DFT results

Compound & Symmetry & System & Functional & Remark & Result \\
\hline
stibioclaudetite (SbAsO3) & P2_1/c, #14 & holes & HSE06 with spin–orbit coupling & - & (S²σ/τ)_max at T = 300 K 15 ×10¹⁰ W/(m K² s); (S²σ/τ)_max at T = 600 K 25 ×10¹⁰ W/(m K² s); (S²σ/τ)_max at T = 900 K 28 ×10¹⁰ W/(m K² s) \\
pyrochlore calcium pyroantimonate & - & - & r2SCAN with spin–orbit coupling & The undoped crystal's own electrons and holes change the coefficient by 10 μV/K or more up to 10¹⁹ per cm³ at 600 K and up to 10²⁰ at 900 K, and the second set's often at heavier doping and lower temperature too. Those values, of which some even have their sign reversed, hang on the gap, and on giving electrons and holes the same relaxation time. r2SCAN usually makes a gap too narrow. HSE06 gives these bands a gap of 1.44 eV & Seebeck coefficient S of the undoped material at 600 K -388 μV K⁻¹; Seebeck coefficient S of the undoped material at 900 K -270 μV K⁻¹ \\
BaAu2SiSe3S & P1 & - & r2SCAN with spin–orbit coupling & The undoped crystal's own electrons and holes change the coefficient by 10 μV/K or more up to 10¹⁸ per cm³ at 900 K, and the second set's often at heavier doping and lower temperature too. Those values hang on the gap, and on giving electrons and holes the same relaxation time. r2SCAN usually makes a gap too narrow. HSE06 gives these bands a gap of 1.41 eV & intrinsic σ/τ at 600 K 0.00022 ×10¹⁸ per Ω m s; intrinsic σ/τ at 900 K 0.0093 ×10¹⁸ per Ω m s \\
CrB-type YSi & Cmcm & - & r2SCAN & - & ħω_ph at 50% of cumulative ρ(77 K) 18 meV \\
zirconium nitride bromide & Pmmn, #59 & at 600 K & r2SCAN+rVV10 & - & intragrain lattice thermal conductivity along a for a grain size of 100 nm 4.9 W/m-K; κ_L ∥ b (within one 100 nm grain) 4.1 W/m-K; intragrain lattice thermal conductivity along c for a grain size of 100 nm 0.34 W/m-K \\
NaMg2(SO3)2(OH)·H2O & P-1, #2 & - & r2SCAN+rVV10 & - & root mean square displacement (RMSD) of H along the crystallographic a axis at 298 K 0.151 Å; RMS atomic displacement (H, b axis, 298 K) 0.152 Å; root-mean-square displacement of hydrogen along the c axis at 298 K 0.170 Å; root mean square displacement (RMSD) of S along the crystallographic a axis at 298 K 0.089 Å; RMS atomic displacement (S, b axis, 298 K) 0.091 Å; root-mean-square displacement of sulfur along the c axis at 298 K 0.095 Å \\
BaIn2O4 & Pnma, #62 & - & r2SCAN & - & centroid of the Ba-projected phonon DOS 122 1/cm; centroid of the In-projected phonon DOS 167 1/cm; centroid of the O-projected phonon DOS 379 1/cm \\
Si3C & P-4m2 & - & r2SCAN & - & root-mean-square displacement of silicon along the c axis at 298 K 0.065 Å; r.m.s. amplitude of thermal vibration of Si transverse to the c-axis at T = 298 K 0.069 Å; root-mean-square displacement of carbon along the c axis at 298 K 0.069 Å; r.m.s. amplitude of thermal vibration of C transverse to the c-axis at T = 298 K 0.070 Å \\
Sr8Sb4OF2 & I4/mmm & - & r2SCAN with spin–orbit coupling & - & intrinsic carrier concentration n_i at T = 600 K 4.1e+14 cm⁻³; intrinsic carrier concentration n_i at T = 900 K 3.7e+16 cm⁻³ \\
Mn3Ga2O8 & C2/m & - & r2SCAN+U & - & nearest-neighbour bond length d(Ga–O) 1.84 Å; nearest-neighbour bond length d(Mn–O) 1.89 Å \\
NiCo5O12 & P-1, #2 & at 600 K & r2SCAN+U+rVV10 & - & cubic force at classical thermal amplitudes (% of harmonic) 17; four-phonon share of heat-carrying phonon scattering in per cent 9 \\
CuInSeS & I2_12_12_1, #24 & at 300 K & r2SCAN & - & lattice thermal conductivity κ_L 6.3 W/m-K; isotopically pure κ_ph 6.3 W/m-K; polycrystalline lattice thermal conductivity (100 nm grain size) 2.5 W/m-K; phononic thermal diffusivity 3.7 mm²/s; isochoric volumetric heat capacity 1.70 MJ/(m³ K); mode-heat-capacity-weighted average anharmonic linewidth as a percentage of frequency 2.9 \\